Simulation summary

1. methyl-terminated amorphous SiO2 with residual OH (2.8 Si-CH3 and 1.4 OH per nm²), a model of SiOCH, reaction OH* + OctPO3H2 → C8H18O3P* + H2O (OctPO3H2 = octylphosphonic acid), surface cell area 2.90 nm², p = 10 Pa: transition-state theory on optB88-vdW//r2SCAN+rVV10 (remark: r2SCAN+rVV10 missed its lab check on sticking probabilities; one patch of a glass that a learned potential made; the slab may have a lower form) log₁₀ of the net reaction rate per surface site (s⁻¹) at 150 °C, side reactions ignored 1.5, log₁₀ of the net reaction rate per surface site (s⁻¹) at 250 °C, side reactions ignored 2.5, log₁₀ of the net reaction rate per surface site (s⁻¹) at 350 °C, side reactions ignored 1.4, log₁₀ of the net reaction rate per surface site (s⁻¹) at 450 °C, side reactions ignored 0.5